Calculations on RuNi2Cu in P-6m2, #187 (+0.5% (11-20) biaxial strain) with HSE03 yield a mean atomic volume of 11.8 Å³ per atom.